First-principles data

At the harmonic transition-state theory on RPBE//rev-vdW-DF2 level, *SiH2F → *SiHF + *H on NbSi2(10-12) (Si-terminated) (remark: further bonds break past the saddle) shows a 200 °C forward rate constant, log10(k/s⁻¹) of 12.6, a 300 °C forward rate constant, log10(k/s⁻¹) of 12.7 and a 400 °C forward rate constant, log10(k/s⁻¹) of 12.8. According to B2GP-PLYP-D3(BJ)//ωB97X-D3(BJ), the gas-phase dissociation AlMe(OMe) → Al(OMe) + CH3 (remark: not checked against measurements) has a D_0 of 1.35 eV. According to r2SCAN meta-GGA, a substitutional Al dopant adjacent to a substitutional C dopant in diamond-cubic germanium (expt. lattice, Q = -1) has a mean Bader charge on 3 Ge atoms at 2.6 Å from the defect centre of 0.35 e, a mean Bader charge on 3 Ge atoms at 3.1 Å from the defect centre of -0.44 e, a mean Bader charge on 5 Ge atoms at 4.0 Å from the defect centre of -0.02 e, a mean Bader charge on 5 Ge atoms at 4.3 Å from the defect centre of -0.01 e and a mean Bader charge on 3 Ge atoms at 4.7 Å from the defect centre of -0.02 e. At the transition-state theory on r2SCAN+rVV10 level, the reaction Si-O + NH3 → Si-NH2 + H-O of one molecule with one Si-O bond in OSG (SiCOH) with two methyl groups per three Si atoms (modeled as Si27C18O45H54) (attack at Si bearing 3 O and 1 C, leaving O attached to 2 Si with a bond angle of 138°, at one 1.63 Å bond selected for a low-energy product) (remark: not checked against measurements; the glass is a bond-switching model; rough, as the saddle's unstable mode wasn't resolved; no tunnelling or back reaction) shows a pre-exponential factor including the ZPE term at 25 °C (log10 of the value in s⁻¹) of 13.8, a decadic logarithm of the rate coefficient in s⁻¹ for a molecule in the site neighbouring the bond at 400 °C of 8.3, a base-10 logarithm of the per-bond reaction rate in s⁻¹ under equilibrium with the gas phase (p = 1 bar, T = 400 °C) of -3.1, a pre-exponential factor including the ZPE term at 400 °C (log10 of the value in s⁻¹) of 13.4, a decadic logarithm of the rate coefficient in s⁻¹ for a molecule in the site neighbouring the bond at 900 °C of 10.3 and a base-10 logarithm of the per-bond reaction rate in s⁻¹ under equilibrium with the gas phase (p = 1 bar, T = 900 °C) of 0.5.